Computed values

When an excess bromine atom in a-Ru50Ta50 (in one cell, at the highest saddle of the easiest endless path, with nearby atoms Ru 2.43, Ta 2.49, Ta 2.50, Ru 2.53, Ta 2.62, Ru 2.70, Ru 2.76 Å away) is calculated with r2SCAN (remark: a learned potential made the glass), the net Bader charge of the bromine atom is -0.71 e, the Br partial volume (approx.) is 22.3 Å3 and the maximum host-atom displacement d_max (found for tantalum) is 0.94 angstrom.
When a Br atom (bonded to 2 Zr of the surface) of reacted Br2 (split into Br (on Zr) and Br (on O and Zr)) on pristine (-111) facet of m-ZrO2 (adsorbate coverage of 0.75 per nm²) is calculated with r²SCAN on r²SCAN+rVV10 geometries (remark: other products may be lower), the ground-state partial charge on Br from Bader analysis is -0.65 e, the Bader charge of Br with the core hole (hole charge included) is 0.04 e and the core-hole-induced increase in the adsorbate's Bader electron count (overestimates CT) is 0.31.
We ran r2SCAN on a Br interstitial in Mo3Si (trimolybdenum silicide) in Pm-3n, cubic (most favorable site, Br coordination: 1 Si + 3 Mo, host Si off-lattice) and found that its Br Bader charge is -0.95 e and its V_Bader(Br) is 15.6 Å3.
We ran r²SCAN on r²SCAN+rVV10 geometries on a Br atom (in BBr2; bonded to B; one of 2 alike) of the adsorbed product of the step O-H* + BBr3 → O-BBr2* + HBr on α-cristobalite SiO2(101) slab with single (Q3) silanols at a coverage of 4.9 nm⁻² (adsorbate coverage of 0.61 per nm²) (remark: the product may have lower forms) and found that its ground-state partial charge on Br from Bader analysis is -0.58 e, its Bader charge of Br with the core hole (hole charge included) is 0.12 e, its core-hole-induced increase in the adsorbate's Bader electron count (overestimates CT) is 0.13 and its initial-state ΔBE(Br 3d5/2) range across like atoms (max − min) is 0.13 eV.